First-principles data

Calculations on Al substituting for Sn in Pb4SnS4Se in C2 (1 in 5) with HSE yield a computed energy gap between occupied and unoccupied states of 0.000 eV. Calculations on copper replacing lead in LiPbBr3 in P21/m (site fraction 1/6) with DD-r2SCANH yield a computed energy gap between occupied and unoccupied states of 3.329 eV, a net μ_spin per cell of 1 Bohr magnetons and a largest atomic spin magnetic moment of 0.657 Bohr magnetons. With LDA, we obtain for S substituting for As (site 1 of 2) in In3PAsSb in Pm (1 in 4) a computed energy gap between occupied and unoccupied states of 0.000 eV. Calculations on indium replacing lead (next to 2 S and 4 Se) in Pb7S2Se2Te3 in P-1 (site fraction 1/14) with LDA yield a computed energy gap between occupied and unoccupied states of 0.000 eV. Calculations on carbon replacing germanium (site 1 of 5) in Sn5Ge5Si2 in P3m1 (site fraction 1/15) with HSE yield a computed energy gap between occupied and unoccupied states of 0.053 eV. With GGA-PBEsol, we obtain for a neutral interstitial copper atom in Ba3Sr3As4P2 in P-62m (36-atom supercell) a computed energy gap between occupied and unoccupied states of 0.000 eV. With GGA-PBEsol, we obtain for silicon replacing tin in wurtzite-stannite Cu2ZnSnS4 (site fraction 1/4) a computed energy gap between occupied and unoccupied states of 0.273 eV. Calculations on tellurium replacing chlorine (site 1 of 2) in KNa2YCl6 in R3 (site fraction 1/18) with RS-DDH yield a computed energy gap between occupied and unoccupied states of 3.380 eV, a net μ_spin per cell of 1 Bohr magnetons and a largest atomic spin magnetic moment of 0.652 Bohr magnetons.